Si, lithium-gold pair (Li_i–Au_Si), charge 0, spin 1, about C3v symmetry, nucleus: Si with 4 Si at 2.35 to 2.36 Å, 3.84 Å from the atom with the most spin, mean of 6 alike by HSE (remark: the ground state is unsure; the isotropic part lacks core polarization) => ²⁹Si isotropic hyperfine coupling constant -5.20 MHz, axial spin-dipolar term b of the ²⁹Si A-tensor (A∥ = a_iso + 2b) -1.79 MHz